aluminum nitride (P6₃mc), threading edge (a-type) dislocation, Burgers vector 1/3⟨11-20⟩, line along [0001], glide plane (1-100), core structure: 4 ring, dipole array with cores 18 Å apart
functional: r2SCAN
remark: the same calculation in HSE06 missed its lab check
HOMO position above bulk Ev, bulk bandgap 4.91 eV: 0.56 eV
lowest unoccupied level relative to the bulk VBM (bulk band gap 4.91 eV): 4.13 eV

ZnTe (F-43m), 90° Shockley partial, Burgers vector 1/6⟨112⟩, line along ⟨110⟩, glide plane (111), lowest core structure found, dipole array with cores 20 Å apart
functional: dielectric-dependent r²SCAN hybrid on r²SCAN geometries
remark: the same calculation in HSE06 missed its lab check; the cell has little or no gap, so it may not be converged; an electronic state is unsure; bands overlap or are partly filled
E_HOMO − E_VBM(bulk) over both dislocation cores, with bulk Eg = 2.5 eV: 0.89 eV
lowest empty electronic level of the two cores, referenced to the bulk Ev (Eg,bulk = 2.5 eV): 0.89 eV

indium arsenide (F4̄3m), perfect screw dislocation, Burgers vector 1/2⟨110⟩, line along ⟨110⟩, core structure: shuffle set, in the middle of a six-membered ring, dipole array with cores 21 Å apart
functional: HSE06 on r²SCAN geometries
remark: this method missed its lab check; the cell has little or no gap, so it may not be converged
HOMO position above bulk Ev, bulk bandgap 0.36 eV: 0.11 eV
lowest unoccupied level relative to the bulk VBM (bulk band gap 0.36 eV): 0.27 eV

CdTe (F-43m), perfect screw dislocation, Burgers vector 1/2⟨110⟩, line along ⟨110⟩, core structure: shuffle set, in the middle of a six-membered ring, dipole array with cores 23 Å apart
functional: dielectric-dependent r²SCAN hybrid on r²SCAN geometries
remark: the same calculation in HSE06 missed its lab check
HOMO position above bulk Ev, bulk bandgap 1.82 eV: 0.13 eV
lowest unoccupied level relative to the bulk VBM (bulk band gap 1.82 eV): 1.70 eV

gallium phosphide (F4̄3m), perfect screw dislocation, Burgers vector 1/2⟨110⟩, line along ⟨110⟩, core structure: shuffle set, in the middle of a six-membered ring, dipole array with cores 19 Å apart
functional: r2SCAN
remark: the same calculation in HSE06 missed its lab check
HOMO position above bulk Ev, bulk bandgap 1.85 eV: 0.19 eV
lowest unoccupied level relative to the bulk VBM (bulk band gap 1.85 eV): 1.26 eV

silicon carbide (F4̄3m), 90° Shockley partial, Burgers vector 1/6⟨112⟩, line along ⟨110⟩, glide plane (111), core structure: glide set, with the single-period reconstruction, dipole array with cores 15 Å apart
functional: HSE06 on r²SCAN geometries
remark: this method missed its lab check
E_HOMO − E_VBM(bulk) over both dislocation cores, with bulk Eg = 2.23 eV: 0.55 eV
lowest empty electronic level of the two cores, referenced to the bulk Ev (Eg,bulk = 2.23 eV): 2.28 eV

indium nitride (P6₃mc), basal 90° Shockley partial, Burgers vector 1/3⟨1-100⟩, line along ⟨11-20⟩, glide plane (0001), core structure: glide set, with the double-period reconstruction, dipole array with cores 17 Å apart
functional: r2SCAN
remark: the same calculation in HSE06 missed its lab check; the cell has little or no gap, so it may not be converged; bands overlap or are partly filled
E_HOMO − E_VBM(bulk) over both dislocation cores, with bulk Eg = 0.08 eV: 0.89 eV
lowest empty electronic level of the two cores, referenced to the bulk Ev (Eg,bulk = 0.08 eV): 0.88 eV

silicon (Fd3̄m), Frank partial of vacancy type, Burgers vector 1/3⟨111⟩, line along ⟨110⟩, fault plane (111), lowest core structure found, dipole array with cores 16 Å apart
functional: dielectric-dependent r²SCAN hybrid on r²SCAN geometries
remark: the same calculation in HSE06 missed its lab check
E_HOMO − E_VBM(bulk) over both dislocation cores, with bulk Eg = 1.14 eV: 0.08 eV
lowest empty electronic level of the two cores, referenced to the bulk Ev (Eg,bulk = 1.14 eV): 0.73 eV